FeIr6Cu (space group P4/mmm), -3.6% uniaxial strain along [110] by r2SCAN meta-GGA → volume 13.6 Å3/atom
Ag3Cu (space group Pmmn) by HISS → volume 16.4 Å3/atom